Computed values

bare NiSi(010), in the setting Pnma, whose b is the shortest axis, surface Ni atom (bonded to 5 Si, and to C of the adsorbate; 0.2 Å above the adsorbate-free surface's top heavy atom) beside reacted Mo(CO)6 (split into C5MoO5 (on Ni and Si) and CO (on Ni)), coverage 0.89 per nm²; RPBE ΔSCF on r²SCAN+rVV10 geometries (remark: its lab check passed, but had no case like this; the thin slab distorts; the surface is metastable, as it has a lower form; other products may be lower); XPS chemical shift of Ni 2p3/2 from the substrate component -0.22 eV